{"formula": "GaNi2Ge2Sb", "sg": "R-3m, #166", "case": "(0001) slab", "xc": "learned potential, on a structure that it relaxed and DFT didn't", "adsorption energy of H by a learned potential, which relaxed the structure [eV]": 0.40, "adsorption energy of CO by a learned potential, which relaxed the structure [eV]": -0.10, "adsorption energy of H less that of CO by a learned potential, which relaxed the structure [eV]": 0.51}
{"formula": "nickel digermanide (NiGe2)", "sg": "Fm-3m, #225", "case": "(111) slab", "xc": "learned potential, on a structure that it relaxed and DFT didn't", "adsorption energy of H by a learned potential, which relaxed the structure [eV]": 0.25, "adsorption energy of CO by a learned potential, which relaxed the structure [eV]": -0.27, "adsorption energy of H less that of CO by a learned potential, which relaxed the structure [eV]": 0.51}
{"formula": "Ga2Ti", "sg": "I4_1/amd, #141", "case": "(116) slab", "xc": "learned potential, on a structure that it relaxed and DFT didn't", "adsorption energy of H by a learned potential, which relaxed the structure [eV]": -0.41, "adsorption energy of N by a learned potential, which relaxed the structure [eV]": -1.13, "adsorption energy of H less that of N by a learned potential, which relaxed the structure [eV]": 0.72}
{"formula": "FeSi-type RuGe", "case": "(110) slab", "xc": "learned potential, on a structure that it relaxed and DFT didn't", "adsorption energy of H by a learned potential, which relaxed the structure [eV]": -0.55, "adsorption energy of CH3 by a learned potential, which relaxed the structure [eV]": 0.13, "adsorption energy of H less that of CH3 by a learned potential, which relaxed the structure [eV]": -0.68}
{"formula": "Rh2NdSb2", "sg": "P4/nmm, #129", "case": "(001) slab", "xc": "learned potential, on a structure that it relaxed and DFT didn't", "adsorption energy of H by a learned potential, which relaxed the structure [eV]": -0.01, "adsorption energy of CH3 by a learned potential, which relaxed the structure [eV]": 0.69, "adsorption energy of H less that of CH3 by a learned potential, which relaxed the structure [eV]": -0.69}
{"formula": "NiTiGe", "sg": "Pnma, #62", "case": "(210) slab", "xc": "learned potential, on a structure that it relaxed and DFT didn't", "adsorption energy of H by a learned potential, which relaxed the structure [eV]": -0.88, "adsorption energy of CO by a learned potential, which relaxed the structure [eV]": -1.62, "adsorption energy of H less that of CO by a learned potential, which relaxed the structure [eV]": 0.74}